First-principles data

* initially adsorbate-free Mo(100) slab with N added at an areal density of 7.6 nm⁻², recoil ejection of N from the surface, N recoil perpendicular to and away from the surface, site 0.03 Å below the outermost atom, 4 N–Mo surface bonds, cell area 0.79 nm², 0 K: r2SCAN molecular dynamics (remark: not checked against measurements) outward kinetic energy of the emitted nitrogen atom far from the surface, estimated for a recoil of 7.563 eV 0.16 eV, outward kinetic energy of the emitted nitrogen atom far from the surface, estimated for a recoil of 10.22 eV 2.97 eV